Simulation summary

Ti4FeZn (P4/mmm) / LDA (remark: doubtful: it includes the strain energy of another functional's geometry) / formation energy from the elements -0.25 eV atom⁻¹
BaMn2C2 (I4/mmm) / r²SCAN (remark: doubtful: it includes the strain energy of another functional's geometry) / formation energy from the elements -0.07 eV atom⁻¹
TaPt (P4/nmm) / GGA-PBEsol / formation energy from the elements -0.62 eV atom⁻¹
MgZnHg2SeTe3 (Pmm2) / GGA-PBEsol / formation energy from the elements -0.42 eV atom⁻¹
Y6Al2O (Fm-3m) / TM (remark: doubtful: it includes the strain energy of another functional's geometry) / formation energy from the elements -0.85 eV atom⁻¹
La2FeZnC (P4/mmm) / MACE-MPA-0 (machine-learned potential) / formation energy from the elements -0.25 eV atom⁻¹
ScSbSe2Te (Cm) / PET-OMat-S+D3(BJ) (machine-learned potential) / formation energy from the elements -0.87 eV atom⁻¹
Pb2SeTe (R3m) / HSE / formation energy from the elements -0.47 eV atom⁻¹